Simulation summary

MoW2O8 [Amm2], N substituting for O (site 2 of 6), 12.5% N; r2SCAN+rVV10; density of states within about 0.4 eV of the Fermi level 0.128 states/eV per atom
Pd2ZnIn intermetallic [Fm-3m, no. 225], (1 1 0) surface, 11.1 Å film; r²SCAN; work function 4.59 eV
Pb2Sn3HgTe6 (lead tin mercury telluride) [P-1, no. 2], neutral point defect v_Te (next to 2 Hg, 1 Pb and 3 Sn), 36-atom cell; r2SCAN+rVV10; density of states within about 0.4 eV of the Fermi level 0.282 states/eV per atom
scandium(III) telluride(1 0 0) surface [Fddd, no. 70], 6.1 Å film; PBEsol; theoretical band gap 0.31 eV